Calculated properties

Crystal; Space group; Case; Theory; Remark; Result; experimental value
Pt4AgCu5; No. 123; -; PET-MAD-S 1.6 (machine-learned potential); -; compression modulus 167 GPa; -
Mn3Fe2Co; No. 35; (010)-oriented surface, 5.9 Å thick film; GGA-PBEsol; doubtful; surface energy σ 2.74 J m⁻²; -
AsOF; No. 14; substitutional Mg on the As site, site fraction 1/8; DD-r²SCANH; -; "theoretical HOMO-LUMO gap 4.303 eV; net spin magnetic moment per cell 1 Bohr magnetons; maximum spin magnetic moment on a single atom 0.202 Bohr magnetons"; -
Ti3B4; No. 71; (100)-oriented surface, 6.0 Å thick film; PET-OMat-S (machine-learned potential); -; surface energy σ 3.39 J m⁻²; -
SbGaSe2Te; -; substitutional As on the Se site (2-fold site) in a sheet, site fraction 1/8; GGA-PBEsol; -; mean distance between the dopant and its 2 nearest neighbours 2.462 angstrom; -
VNiGe; No. 11; (110)-oriented surface, 11.3 Å thick film; HSE; doubtful: it includes the strain energy of another functional's geometry; surface energy σ 2.26 J m⁻²; -
ZrCuAl; P-62m; -; EAM (force field); "doubtful: it relaxed to a cell whose proportions differ from the given one's by over 8%; without LO-TO splitting"; top zone-centre optical mode 356 cm⁻¹; -
YV2Al4; I4/mmm; -; PET-OMat-S (machine-learned potential); -; "GH 67.83 GPa; Young's modulus (Voigt–Reuss–Hill average) 166.9 GPa; single-crystal elastic constant C11 184.9 GPa; single-crystal elastic constant C12 71.84 GPa; single-crystal elastic constant C13 66.09 GPa; single-crystal elastic constant C33 154.2 GPa"; -
RuRh2Pt; No. 119; -; HSE; -; theoretical Eg 0.00 eV; -
Ta3Ge2; No. 127; -; optPBE-vdW; -; DOS within ~0.2 eV of EF 0.551 states/eV per atom; -
ZnSe; P42/mnm; (101) surface, 10.4 Å film; r²SCAN+D3(BJ); -; surface energy σ 0.56 J m⁻²; ZnSe (F-43m): surface energy 0.6 J/m² ((110) face, fracture energy, fracture experiments)
MgY2; No. 63; (001)-oriented surface, 13.5 Å thick film; DFT-LDA; doubtful: it includes the strain energy of another functional's geometry; surface energy σ 1.06 J m⁻²; -
Nb3S4; No. 176; substitutional As on the Nb site, site fraction 1/12; r²SCAN; -; substitutional energy 4.05 eV; -
CuZn2AlTe4; I-42m; Sn substituting for Al, 1 in 5; HSE; -; "unit cell dimension a 6.135 angstrom; c lattice constant 12.25 angstrom; mean distance between the dopant and its 4 nearest neighbours 2.901 angstrom; volume change per atom 1.724 %"; -
Pt5In; No. 189; substitutional Fe on the Pt site (next to 2 In and 10 Pt), site fraction 1/30; GGA-PBEsol; -; substitutional energy -0.18 eV; -
Cu2MnSiS4; No. 121; -; r²SCAN; -; atomic volume 18.4 Å³/atom; -
Gd2S3-type scandia; -; (100)-oriented surface, 8.4 Å thick film; mBEEF; -; electron affinity 3.53 eV; -
Mg3Ru2Ga3; No. 189; neutral vacancy on the Ru sublattice, 24-atom simulation cell; SCAN; -; DOS within ~0.4 eV of EF 0.427 states/eV per atom; -
AgZn2AlO4; No. 121; -; r²SCAN; -; "theoretical largest Eg near the Fermi energy 0.767 eV; theoretical HOMO-LUMO gap 0.767 eV"; -
Cs2PbSbH; P21/m; (010) surface, 13.9 Å film; PBEsol+D3(BJ); -; electron affinity 2.17 eV; -
Y3Pd; No. 62; (100)-oriented surface, 7.0 Å thick film; GGA-PBEsol; -; "average distance from each atom to its closest neighbor 2.782 angstrom; separation of the film's two opposite outermost atomic planes 5.878 angstrom; min. internuclear distance 2.724 angstrom"; -
Ca2Pt4Zn3Sn; No. 115; neutral vacancy on the Ca sublattice, 30-atom supercell, referenced to the pure elements; GGA-PBEsol; -; formation energy 3.82 eV; -
palladium silicide (Pd2Si); No. 157; substitutional Ca on the Pd site (4-fold site), site fraction 1/18; r²SCAN; -; DOS within ~0.4 eV of EF 0.253 states/eV per atom; -
InGa2BAs4; No. 160; (11-20)-oriented surface, 9.8 Å thick film; HSE03; -; theoretical Eg 0.92 eV; -
LaPd2Rh2Hg; No. 44; -; PBEsol+SOC; doubtful: it includes the strain energy of another functional's geometry; mixing enthalpy with respect to F-43m LaPd4Hg and F-43m LaRh4Hg 35.12 meV atom⁻¹; -
B2 IrAl; No. 221; substitutional Mo on the Ir site, dopant: Mo, 12.5%; vdW-DF3-opt2; -; DOS within ~0.4 eV of EF 0.382 states/eV per atom; -
Ti8Co5Ir3; I4/mmm; -; PET-OMat-S (machine-learned potential); -; E_form -0.58 eV per atom; -
Pb2Sn4SSe5; P1; Cl substituting for Se (site 3 of 5), 1 in 10; DFT-LDA; -; substitutional energy -0.31 eV; -
FePb2C6N6; No. 147; nanosheet, 1 monolayer; HISS; -; electron affinity 0.73 eV; -
LiTcF6; Fm-3m; -; PBEsol+DMFT; -; "largest long-lived d-shell local moment in the paramagnetic state 1.807 Bohr magnetons; highest instantaneous on-site magnetic moment of the d electrons 2.142 Bohr magnetons"; -
FeNi2W; No. 123; substitutional Mn on the Fe site, dopant: Mn, 12.5%; r²SCAN; -; "unit cell dimension a 3.501 angstrom; c lattice constant 3.758 angstrom; mean distance between the dopant and its 12 nearest neighbours 2.541 angstrom; volume change per atom 0.128 %"; -
Cu2Ge; No. 129; neutral Ge interstitial, Cu-rich environment, 24 atoms per supercell; r²SCAN+D3(BJ)-ATM; doubtful: the cell, or its vacuum, may be too small for this result; formation energy 1.11 eV; -